When ScZrTiTaO8 (I-4) is calculated with SevenNet-l3i5+D3(BJ) (machine-learned potential) (remark: doubtful: the cell and its end members may not have kept one structure), the energy of mixing from ScTi2TaO8 and ScZr2TaO8 in the I-4 structure is 17.48 meV/atom.